Calculated properties

AgZnAl₂ in R3̄m by r2SCAN => superconducting Tc (mu* = 0.10) 0.63 K, superconducting Tc (mu* = 0.16) 0.00 K
BaPtSi₃ in I4mm by r2SCAN => superconducting Tc (mu* = 0.10) 3.3 K, superconducting Tc (mu* = 0.16) 1.1 K
Pt3Si in C2/m by r2SCAN => superconducting Tc (mu* = 0.10) 0.00 K, superconducting Tc (mu* = 0.16) 0.00 K
NbW₆Mo in P4/mmm by PBEsol + spin-orbit coupling => superconducting Tc (mu* = 0.10) 0.00 K, superconducting Tc (mu* = 0.16) 0.00 K
YNi₂Cu₃ in P6/mmm by r2SCAN => superconducting Tc (mu* = 0.10) 0.00 K, superconducting Tc (mu* = 0.16) 0.00 K
BaIrP in P2₁3 by r2SCAN => superconducting Tc (mu* = 0.10) 0.00 K, superconducting Tc (mu* = 0.16) 0.00 K
Y₂ZrN₃ in P3̄m1 by r2SCAN => superconducting Tc (mu* = 0.10) 2.0 K, superconducting Tc (mu* = 0.16) 0.34 K
L12 LaSn₃ in Pm3̄m by r2SCAN => superconducting Tc (mu* = 0.10) 7.5 K, superconducting Tc (mu* = 0.16) 5.4 K
Mg₂IrAg₂ in I4/mmm by PBEsol + spin-orbit coupling => superconducting Tc (mu* = 0.10) 0.00 K, superconducting Tc (mu* = 0.16) 0.00 K
Hf₂NbTe₂ in I4/mmm by PBEsol + spin-orbit coupling => superconducting Tc (mu* = 0.10) 0.15 K, superconducting Tc (mu* = 0.16) 0.00 K
Ba₂Nb₅O₉ in P4/mmm by r2SCAN => superconducting Tc (mu* = 0.10) 0.00 K, superconducting Tc (mu* = 0.16) 0.00 K
ScPt₅Si in P4/mmm by r2SCAN => superconducting Tc (mu* = 0.10) 0.00 K, superconducting Tc (mu* = 0.16) 0.00 K
ScIr₂In in P4/mmm by r2SCAN => superconducting Tc (mu* = 0.10) 0.00 K, superconducting Tc (mu* = 0.16) 0.00 K
ZrMoGe in Pnma by r2SCAN => superconducting Tc (mu* = 0.10) 0.24 K, superconducting Tc (mu* = 0.16) 0.00 K
Ni₃Sn₄ in R3̄m by PBEsol + spin-orbit coupling => superconducting Tc (mu* = 0.10) 0.00 K, superconducting Tc (mu* = 0.16) 0.00 K
LaRh6Si4 in P-6m2 by r2SCAN => superconducting Tc (mu* = 0.10) 0.00 K, superconducting Tc (mu* = 0.16) 0.00 K